compound & case & functional & remark & stable charge state at the Si VBM [e] & stable charge q with the Fermi energy at the bottom of the Si conduction band [e] \\
\hline
interstitial H near the interface of HfO2/SiO2 on Si(110) & 3.4 Å into the Si from interface 1, the upper (110) face of Si against SiO2, bonded to 2 Si at charge +1, bonded to 1 Si at charge -1 & TASK & one site in one model; shallow levels aren't counted; its depth differs with its charge & 1 & -1 \\
H interstitial near the interfaces of a Hf0.5Zr0.5O2/SiO2/Si(001) gate stack & 0.7 Å into the amorphous SiO2 from interface 2, the first interface of SiO2 with Hf0.5Zr0.5O2, bonded to 1 O at charge +1, bonded to 1 Hf + 1 Zr at charge -1 & HISS & one site in one model; shallow levels aren't counted; its depth differs with its charge & 1 & -1 \\
N on O's site near the interface of SiO2 on Si(001) & Si side of interface 2, 0.3 Å in, site bound to 2 Si & HSE & one site in one model; shallow levels aren't counted; includes a wider rearrangement of the stack; its depth differs with its charge & 1 & -1 \\
an O vacancy near the interface of ZrO2/SiO2 on Si(001) & 0.1 Å into the amorphous ZrO2 from interface 3, the second interface of SiO2 with ZrO2, at a site bonded to 1 Si + 2 Zr & TASK & one site in one model; shallow levels aren't counted; a lower structure may be missing & 2 & 0.00 \\
N_2O≡Si• dangling bond with added S, near the Si4O5N2/Si(001) interface & depth in a-Si4O5N2 = 1.9 Å, relative to interface 1 & HISS & one site in one model; shallow levels aren't counted; a lower structure may be missing & 0.00 & -1 \\
an O vacancy with added H near the interface of HfO2 on Si(001) & 2.7 Å into the amorphous HfO2 from interface 1, the upper (001) face of Si against HfO2 & TASK & one site in one model; shallow levels aren't counted; the passivant doesn't stay bonded at the defect; a nearby site is lower; a lower state of another sort isn't counted; includes a wider rearrangement of the stack; its depth differs with its charge & 3 & 1 \\
Si monovacancy near the interface between Si3N4 and Si(111) & Si side of interface 1, 3.7 Å in, site bound to 4 Si & TASK & one site in one model; shallow levels aren't counted; the defect moves or rebonds away from this site & 0.00 & -1 \\